Al2O3 on InGaZn4O7 (both amorphous), O atom (bonded to 1 H at 0.96 Å, 1 Zn at 2.00 Å and 1 In at 2.29 Å; bonded to the added H; 6.0 Å into the amorphous InGaZn4O7 from the interface) at Sn on Zn's site with added H (charge +3; 6.2 Å into the amorphous InGaZn4O7 from the interface) in a stack by HSE06 ΔSCF (remark: atoms' shifts narrowly missed their lab check; one small model of the interface; includes a wider rearrangement of the stack) => ΔBE(O 1s) vs. the interior mean of defect-free amorphous InGaZn4O7 2.71 eV